First-principles data

the reactant complex of the gas-phase protolysis SiH2Cl2 + N2H4 → SiHCl2NHNH2 + H2, singlet by PBE0-D3(BJ)//ωB97X-D3(BJ) (remark: not checked against measurements) -> enthalpy minus the summed enthalpies of the isolated reactants, all at 298 K -28.9 kJ/mol
gas-phase adduct of NbCl5 with HCOOH preceding protonolysis to Nb(HCOO)Cl4 and HCl, spin multiplicity 1 by PBE0-D3(BJ)//ωB97X-D3(BJ) (remark: not checked against measurements) -> enthalpy minus the summed enthalpies of the isolated reactants, all at 298 K -72.6 kJ/mol
reactant complex (RC) of the oxidative addition MoBr4(g) + NH3(g) → MoH(NH2)Br4(g), triplet state by PBE0-D3(BJ)//ωB97X-D3(BJ) (remark: not checked against measurements) -> enthalpy minus the summed enthalpies of the isolated reactants, all at 298 K -102.0 kJ/mol
entrance-channel complex of the gas-phase AlH(CH3)2 + CH3 → AlH(CH2)(CH3) + CH4 abstraction, multiplicity: doublet by PBE0-D3(BJ)//ωB97X-D3(BJ) (remark: not checked against measurements) -> enthalpy minus the summed enthalpies of the isolated reactants, all at 298 K -29.2 kJ/mol
reactant complex of the gas-phase ligand exchange MoO2I2 + SiH3N(CH3)2 → MoO2(N(CH3)2)I + SiH3I, spin multiplicity 1 by r2SCAN-D4//ωB97X-D3(BJ) (remark: not checked against measurements) -> enthalpy minus the summed enthalpies of the isolated reactants, all at 298 K -37.0 kJ/mol
intermediate of the gas-phase silylation Ir(MeCp)(cod) + SiH4 → Ir(SiH3)(cod) + MeCpH, singlet, whose only reacting bonds are the old Ir-C and the new Ir-Si; MeCpH: 1-methylcyclopentadiene, cod: 1,5-cyclooctadiene by PW6B95-D3(BJ)//ωB97X-D3(BJ) (remark: not checked against measurements) -> enthalpy minus the summed enthalpies of the isolated reactants, all at 298 K 42.8 kJ/mol
precursor complex in the gas-phase ligand metathesis of MoI4 with AlH(CH3)2 giving MoHI3 and Al(CH3)2I, triplet state by r2SCAN-D4//ωB97X-D3(BJ) (remark: not checked against measurements) -> enthalpy minus the summed enthalpies of the isolated reactants, all at 298 K -20.6 kJ/mol
gas-phase ligand-exchange intermediate (reactants Ga(C2H5)3 + Al(CH3)3, products Ga(C2H5)2(CH3) + Al(C2H5)(CH3)2), S = 0, new bonds formed and old bonds not yet broken by PBE0-D3(BJ)//ωB97X-D3(BJ) (remark: not checked against measurements) -> enthalpy minus the summed enthalpies of the isolated reactants, all at 298 K -67.7 kJ/mol
reactant complex of the gas-phase abstraction Ir(MeCp)(chd) + NH2 → Ir(cyclo[C(CH2)CHCHCHCH])(chd) + NH3, doublet; chd: 1,3-cyclohexadiene by PBE0-D3(BJ)//ωB97X-D3(BJ) (remark: not checked against measurements) -> enthalpy minus the summed enthalpies of the isolated reactants, all at 298 K -10.0 kJ/mol
the reactant complex of the gas-phase reaction MoOF4 + Si(OH)(NH2)3 → MoO(OSi(NH2)3)F3 + HF, singlet; second reactant: a molecular model of a silanol on nitride; surface modeled: silicon nitride by PW6B95-D3(BJ)//ωB97X-D3(BJ) (remark: not checked against measurements) -> enthalpy minus the summed enthalpies of the isolated reactants, all at 298 K -99.4 kJ/mol
exit-channel complex of the gas-phase Rh(CH2CHCH2)3 + SiH2Cl2 → RhH(CH2CHCH2)2 + SiHCl2CH2CHCH2 ligand exchange, spin multiplicity 1 by r2SCAN-D4//ωB97X-D3(BJ) (remark: not checked against measurements) -> enthalpy minus the summed enthalpies of the isolated reactants, all at 298 K -59.8 kJ/mol
an intermediate of the gas-phase ligand exchange Cu(P(CH3)3)Cp + AlH3 → CuH(P(CH3)3) + AlH2Cp, singlet, with both the old and the new bonds by r2SCAN-D4//ωB97X-D3(BJ) (remark: not checked against measurements) -> enthalpy minus the summed enthalpies of the isolated reactants, all at 298 K -112.5 kJ/mol
the reactant complex of the gas-phase protolysis AlCl3 + N2H4 → Al(NH2NH)Cl2 + HCl, singlet by r2SCAN-D4//ωB97X-D3(BJ) (remark: not checked against measurements) -> enthalpy minus the summed enthalpies of the isolated reactants, all at 298 K -168.1 kJ/mol
reactant complex of the gas-phase abstraction Ni(EtCp)2 + H → Ni(cyclo[C(CHCH3)CHCHCHCH])(EtCp) + H2, multiplicity: doublet by r2SCAN-D4//ωB97X-D3(BJ) (remark: not checked against measurements) -> enthalpy minus the summed enthalpies of the isolated reactants, all at 298 K -120.4 kJ/mol
reactant complex (RC) of the oxidative addition RhCl(CO)2(g) + NH3(g) → RhH(NH2)Cl(CO)2(g), spin multiplicity 1 by ωB97M-V//ωB97X-D3(BJ) (remark: not checked against measurements) -> enthalpy minus the summed enthalpies of the isolated reactants, all at 298 K -152.6 kJ/mol
intermediate of the gas-phase oxidative addition Rh(acac)(CO) + CH4 → RhH(acac)(CH3)(CO), singlet, with both the old and the new bonds; acac: acetylacetonate by r2SCAN-D4//ωB97X-D3(BJ) (remark: not checked against measurements) -> enthalpy minus the summed enthalpies of the isolated reactants, all at 298 K -64.3 kJ/mol
the reactant complex of the gas-phase reaction MoOF4 + HOSiH2OSiH2OH → Mo(OSiH2OSiH2OH)(OH)F4, singlet; second reactant: a molecular model of a pair of neighbouring silanols; surface modeled: silica by r2SCAN-D4//ωB97X-D3(BJ) (remark: not checked against measurements) -> enthalpy minus the summed enthalpies of the isolated reactants, all at 298 K -75.9 kJ/mol
intermediate of the gas-phase ligand exchange Pt(MeCp)(CH3)3 + Al(CH3)3 → Pt(CH3)4 + Al(MeCp)(CH3)2, S = 0, new bonds formed and old bonds not yet broken by PW6B95-D3(BJ)//ωB97X-D3(BJ) (remark: not checked against measurements) -> enthalpy minus the summed enthalpies of the isolated reactants, all at 298 K -21.8 kJ/mol
reactant complex (RC) of the oxidative addition RhCl(PF3)(g) + CH3CH2I(g) → Rh(C2H5)ClI(PF3)(g), triplet state by PW6B95-D3(BJ)//ωB97X-D3(BJ) (remark: not checked against measurements) -> enthalpy minus the summed enthalpies of the isolated reactants, all at 298 K -76.5 kJ/mol
reactant complex of the gas-phase ligand exchange Ir(acac)(CO)2 + AlI3 → IrI(CO)2 + Al(acac)I2, singlet; acac: acetylacetonate by PW6B95-D3(BJ)//ωB97X-D3(BJ) (remark: not checked against measurements) -> enthalpy minus the summed enthalpies of the isolated reactants, all at 298 K -93.9 kJ/mol
reactant complex of the gas-phase reaction Si(OCH3)3(CH2CH2CH3) + cyclo[NHSiH2NHSiH2] → Si(OCH3)2(CH2CH2CH3)(cyclo[NSiH2NHSiH2]) + CH3OH, singlet; second reactant: a molecular model of a silazane ring of two Si; surface modeled: silicon nitride by PW6B95-D3(BJ)//ωB97X-D3(BJ) (remark: not checked against measurements; a structure keeps a stray imaginary mode) -> enthalpy minus the summed enthalpies of the isolated reactants, all at 298 K -29.1 kJ/mol
exit-channel complex of the gas-phase IrF6 + AlH(CH3)2 → IrHF5 + Al(CH3)2F ligand exchange, quartet PES by ωB97M-V//ωB97X-D3(BJ) (remark: not checked against measurements; strong spin-orbit coupling is left out) -> enthalpy minus the summed enthalpies of the isolated reactants, all at 298 K -528.8 kJ/mol
precursor complex in the gas-phase ligand metathesis of AlF3 with SiH2Cl2 giving AlHF2 and SiHCl2F, spin multiplicity 1 by PW6B95-D3(BJ)//ωB97X-D3(BJ) (remark: not checked against measurements) -> enthalpy minus the summed enthalpies of the isolated reactants, all at 298 K -60.4 kJ/mol
entrance-channel complex of the gas-phase Al(CH3)2Cl + OH → Al(CH2)(CH3)Cl + H2O abstraction, multiplicity: doublet by PBE0-D3(BJ)//ωB97X-D3(BJ) (remark: not checked against measurements) -> enthalpy minus the summed enthalpies of the isolated reactants, all at 298 K -217.6 kJ/mol